Calculated properties

| formula | case | functional | remark | result |
|---|---|---|---|---|
| a-InGaZnO₄ obtained at a quenching rate of 270 K ps⁻¹ | O atom (of those within 4 Å) whose 1s level changes most at an O vacancy (charge 0) | r2SCAN with half a core hole | such values missed their lab check; a learned potential made the glass; some sites may ionize in a larger cell; some sites aren't minima in HSE06; some sites include a lasting rearrangement of the glass | 1σ scatter of the O K-edge XAS center-of-gravity shift over 32 sites 0.21 eV; change in centroid energy of an atom's O K-edge absorption on introducing the defect, averaged over the 3 sites with a first coordination shell of 2 Ga and 1 Zn 0.10 eV; average defect-induced shift in the spectral centroid of the O K edge, same atom with and without the defect, for the 3 absorbing sites bonded to 2 In, 1 Ga and 1 Zn -0.11 eV; change in centroid energy of an atom's O K-edge absorption on introducing the defect, averaged over the 3 sites with a first coordination shell of 2 In and 2 Zn -0.12 eV; per-atom defect-induced shift of the O K-edge centroid, averaged over the 4 O sites coordinated by 3 In -0.10 eV; average defect-induced shift in the spectral centroid of the O K edge, same atom with and without the defect, for the 3 absorbing sites bonded to 1 In, 1 Ga and 1 Zn -0.17 eV |
| amorphous In-Zn oxide (In:Zn = 2:1) | O atom (of those within 4 Å) whose 1s level changes most at an O vacancy (charge +2) | r2SCAN with a full core hole | such values missed their lab check; a learned potential made the glass; some sites aren't minima in HSE06; some sites include a lasting rearrangement of the glass | 1σ scatter of the O K-edge XAS center-of-gravity shift over 35 sites 0.23 eV; change in centroid energy of an atom's O K-edge absorption on introducing the defect, averaged over the 4 sites with a first coordination shell of 2 In and 1 Zn -0.27 eV; change in centroid energy of an atom's O K-edge absorption on introducing the defect, averaged over the 3 sites with a first coordination shell of 2 In and 2 Zn 0.13 eV; per-atom defect-induced shift of the O K-edge centroid, averaged over the 4 O sites coordinated by 3 In 0.03 eV; change in centroid energy of an atom's O K-edge absorption on introducing the defect, averaged over the 9 sites with a first coordination shell of 3 In and 1 Zn -0.07 eV; per-atom defect-induced shift of the O K-edge centroid, averaged over the 12 O sites coordinated by 4 In -0.25 eV |